compound & symmetry & system & method & B$_0$ [GPa] & experiment \\
\hline
InB$_3$P$_4$ & P-43m, No. 215 & - & WC & 126 & - \\
Mo & - & - & PBE & 263 & bulk modulus = 261.2 GPa \\
tetragonal GeS$_2$ & I-42d, No. 122 & - & vdW-DF-cx & 26 & GeS2 (amorphous): bulk modulus = 13.5 GPa \\
CaPbHf2O6 & P4/mmm & - & SevenNet-l3i5 (machine-learned potential) & 167 & - \\
BiSbTe$_3$ & Pmc2$_1$, No. 26 & - & PET-OMAD-S+D3(BJ) (machine-learned potential) & 38 & - \\
Cr2SbBi & P-6m2 & - & PET-OMat-S (machine-learned potential) & 68 & - \\
Ta2NbCo9 & P4/mmm & - & MACE-MPA-0 (machine-learned potential) & 239 & - \\
BaAlPb & P-6m2 & - & r2SCAN & 35 & - \\
AgCo$_3$ & P-6m2, No. 187 & - & PET-OMat-S (machine-learned potential) & 151 & - \\
AlCu$_3$Ag & R3m, No. 160 & - & PET-OMat-S (machine-learned potential) & 117 & - \\
Ni & - & - & optB86b-vdW & 212 & bulk modulus = 177.3 GPa (293 K, unmagnetised, soft) \\
wurtzite InSb & P63mc & - & LDA & 47 & InSb (zincblende, F-43m): bulk modulus = 46 GPa \\
SnPt$_3$ & Pm-3m, No. 221 & using the Ti$_3$Sn cell parameters & PET-MAD-S 1.6 (machine-learned potential) & 134 & - \\
Ca2TiZrO6 & P4/mmm & - & SevenNet-l3i5 (machine-learned potential) & 167 & - \\
Li$_6$O$_2$ClBr & P4/mmm, No. 123 & - & LDA & 61 & - \\
orthorhombic scandium tantalum aluminum arsenide (ScTaAl₂As₂) & F222 & - & PET-OMAD-S (machine-learned potential) & 116 & - \\